Crystal & Method & Result \\
\hline
O migration at the model B Si(001)–SiO2 boundary (pathway Si3+–Si3+–O, entry 3, r(Si–Si) = 2.26 Å, θ(Si–O–Si) = 128°) & PET-MAD (a learned potential) & final-state energy relative to the initial state of the hop 5.92 eV; migration barrier height ΔEm 6.48 eV \\
tin atom replacing silicon at film site 10, with 4 titanium and 3 silicon neighbours, in wide sample 10 of an amorphous Ti0.50Si0.50 contact to silicon & PET-MAD (a learned potential, unrelaxed) & segregation energy ΔE_seg vs. bulk -0.68 eV \\
Sb for Si in plane 2 (site 4, with 1 Ti and 4 Si as neighbours) at a contact of amorphous Ti0.50Si0.50 on Si, sample 15 & a tunnelling model on r2SCAN (VASP, relaxed) & log10 of the specific contact resistivity in Ω·cm² -9.29 \\
Σ = 5 (100) twist boundary in molybdenum with boron occupying interstice 1 & PET-MAD (a learned potential) & segregation energy per defect -2.32 eV; interfacial energy of the grain boundary 1.36 J m⁻²; excess volume per unit grain boundary area 0.262 Å \\
O-covered W(110) under a strain of -4% & BEEF-vdW (VASP, free layers: 2, layers: 4, spin orbit: False) & Ead of O at 1/4 ML coverage -3.91 eV; energy of adsorption of additional oxygen from 1/4 up to 1/2 monolayer coverage -3.77 eV \\
substitutional C on Si site 1 (1 Ni and 3 Si neighbors) in the film of the amorphous Ni0.50Si0.50/Si contact (sample 3) & r2SCAN (VASP, relaxed) & segregation energy ΔE_seg vs. bulk -0.139 eV; electron SBH shift -0.0347 eV; excess volume introduced by the dopant -12.3 Å³ \\
a Σ9(114) grain boundary in Mo, second form, with C in hole 1 & PET-MAD (a learned potential) & segregation energy per defect -1.55 eV; interfacial energy of the grain boundary 1.02 J m⁻²; excess volume per unit grain boundary area 0.348 Å \\
As_Si defect coordinated to 2 Ti and 2 Si at site 2 in plane 1 of Si/a-Ti0.50Si0.50 junction sample 10 & HSE06 (VASP, unrelaxed) & segregation energy ΔE_seg vs. bulk -0.868 eV; electron SBH shift -0.332 eV \\
interfacial Li migration in Si(110)/SiO2 (model H, O-Si⁴⁺-O path around site 5, θ(Si-O-Si) = 114°, 134°) & HSE06 (CP2K, on a learned potential's structure) & final-state energy relative to the initial state of the hop -0.0297 eV; migration barrier height ΔEm 0.176 eV \\
O* on Re_ML/W/Re(0001) & PET-MAD (a learned potential) & Ead of O at 1/4 ML coverage -5.08 eV; energy of adsorption of additional oxygen from 1/4 up to 1/2 monolayer coverage -4.82 eV; O adsorption energy (θ = 1/2 → 1 ML) -3.86 eV; out-of-plane O vibration frequency at 1/4 monolayer 536 cm⁻¹ \\
O migration along the Si⁰–Si²⁺–SiH2 path (SiH2 substituting for O) at a thick Si(001)/SiO2 interface under +1.3% strain (model F, entry 52, Si–Si bond length 2.33 Å, Si–O–Si bond angle 155°) & PET-MAD (a learned potential) & final-state energy relative to the initial state of the hop -0.309 eV; migration barrier height ΔEm 2.09 eV \\
Σ5(310) grain boundary in W with B at interstitial site 1 (3-fold supercell) & r²SCAN & segregation energy per defect -4.45 eV; excess volume per unit grain boundary area 0.379 Å; specific GB resistivity γ 1.106 fΩ m² \\
second variant of the (11-23) grain boundary in ruthenium with sulfur occupying interstice 2 & PET-MAD (a learned potential) & segregation energy per defect -1.37 eV; interfacial energy of the grain boundary 1.01 J m⁻²; excess volume per unit grain boundary area 0.721 Å \\
Σ11(113) GB in Cu with interstitial H (site 1) and substitutional B (open site) & PET-MAD (a learned potential) & segregation energy per defect -0.409 eV; interfacial energy of the grain boundary -0.895 J m⁻²; excess volume per unit grain boundary area 1.22 Å \\
C hopping along O-Si⁴⁺-O at a Si(001)/SiO2 interface, model A (around 31: Si-O-Si 161° and 148°) at +4.5% strain & HSE06 (CP2K, on a learned potential's structure) & final-state energy relative to the initial state of the hop -1.20 eV; migration barrier height ΔEm 1.60 eV \\
a Σ3(112) grain boundary in Mo with S in hole 1 and C in hole 2, in a 2-fold cell & r2SCAN (CP2K, on a learned potential's structure) & specific GB resistivity γ 1.260 fΩ m² \\
oxygen adsorbed on a single atomic layer of palladium on iridium (111) subjected to -0.5% strain & PET-MAD (a learned potential) & Ead of O at 1/4 ML coverage -2.00 eV; energy of adsorption of additional oxygen from 1/4 up to 1/2 monolayer coverage -1.17 eV; O adsorption energy (θ = 1/2 → 1 ML) 0.2 eV; out-of-plane O vibration frequency at 1/4 monolayer 478 cm⁻¹ \\
O-doped Mo Σ27(552) grain boundary (interstitial site 1) & PET-MAD (a learned potential) & segregation energy per defect -2.17 eV; interfacial energy of the grain boundary 1.02 J m⁻²; excess volume per unit grain boundary area 0.354 Å \\
oxygen on a monolayer of Pt on Pt on Pd(111) at +4% strain & PET-MAD (a learned potential) & Ead of O at 1/4 ML coverage -2.35 eV; energy of adsorption of additional oxygen from 1/4 up to 1/2 monolayer coverage -1.77 eV; O adsorption energy (θ = 1/2 → 1 ML) -0.788 eV; out-of-plane O vibration frequency at 1/4 monolayer 416 cm⁻¹ \\
O migration along Si³⁺–GeH2–Si⁴⁺ (GeH2 substituting for O) in model A of the Si(111)/SiO2 interface under +2.0% strain (crossing 22, Si–O–Si angle 141°) & HSE06 & formation energy with the atom's chemical potential taken in crystalline Si -0.382 eV; final-state energy relative to the initial state of the hop -0.183 eV \\
Σ5(310) boundary in cobalt with B occupying interstice 1 and S occupying interstice 2 & PET-OMATPES (a learned potential) & segregation energy per defect -1.72 eV; interfacial energy of the grain boundary -1.37 J m⁻²; excess volume per unit grain boundary area 1.04 Å \\
O-covered Rh(111) under a strain of +0.6% & PET-MAD (a learned potential) & Ead of O at 1/4 ML coverage -2.99 eV; energy of adsorption of additional oxygen from 1/4 up to 1/2 monolayer coverage -2.45 eV; O adsorption energy (θ = 1/2 → 1 ML) -1.40 eV; out-of-plane O vibration frequency at 1/4 monolayer 509 cm⁻¹ \\
Si0.5Ge0.5 contacted by amorphous Ti0.50(Si,Ge)0.50 (wide sample 3) with S in place of Ge at site 5 of plane 4 (neighboring atoms: 1 Ge, 3 Si) & HSE06 with spin–orbit coupling & segregation energy ΔE_seg vs. bulk -1.54 eV; electron SBH shift -0.424 eV \\
oxygen adsorbed on a single atomic layer of vanadium on tungsten (110) subjected to -4.5% strain & PET-MAD (a learned potential) & Ead of O at 1/4 ML coverage -6.30 eV; energy of adsorption of additional oxygen from 1/4 up to 1/2 monolayer coverage -5.81 eV; O adsorption energy (θ = 1/2 → 1 ML) -4.80 eV; out-of-plane O vibration frequency at 1/4 monolayer 525 cm⁻¹ \\
substitutional P on Si site 2 (2 Ge and 2 Si neighbors) in layer 3 of the a-Ti0.50(Si,Ge)0.50/Si0.5Ge0.5 interface (sample 9) & HSE06 with spin–orbit coupling & segregation energy ΔE_seg vs. bulk -0.247 eV; electron SBH shift -0.477 eV \\
Si migration along the Si¹⁺–O–Si³⁺ path at the Si(110)/SiO2 interface under +3.2% strain (model C, across 29, ∠Si–O–Si = 144°) & HSE06 (VASP, on relaxed structures) & formation energy with the atom's chemical potential taken in crystalline Si 2.29 eV; final-state energy relative to the initial state of the hop 0.870 eV \\
Se-on-Si defect in atomic layer 1 (site 1, next to 4 Si atoms) of the Si/amorphous Pt0.50Si0.50 junction, sample 1 & r²SCAN & excess volume introduced by the dopant 4.51 Å³; residual energy after dopant removal 0.0018 eV; residual volume change after dopant removal (absolute value) 0.16 Å³ \\
N hopping along Si⁰-Si²⁺-O at a Si(001)/SiO2 interface, model A (entry 20: Si-Si 2.36 Å, Si-O-Si 139°) at -7.0% strain & PET-MAD (a learned potential) & formation energy with the atom's chemical potential taken in crystalline Si -1.18 eV; final-state energy relative to the initial state of the hop 3.93 eV \\
a Σ3(112) grain boundary in Cu & PET-MAD (a learned potential) & interfacial energy of the grain boundary 0.656 J m⁻²; excess volume per unit grain boundary area 0.118 Å \\
O* on Pt_ML/Ir(111) after O2 exposure (300 L, T = 250 K) & kinetic Monte Carlo on PET-MAD (a learned potential) & coverage of adsorbed oxygen 0.51 ML \\
Cu Σ5(210) GB with S substituting for Cu at the expanded site & PET-MAD (a learned potential) & segregation energy per defect -1.01 eV; interfacial energy of the grain boundary -0.166 J m⁻²; excess volume per unit grain boundary area 1.27 Å \\
O2 on Ir(111) covered by a single atomic layer of Cu (no coadsorbates) & PET-MAD (a learned potential) & O2 dissociation barrier 0.00 eV; ΔE for dissociative adsorption of O2 -5.60 eV \\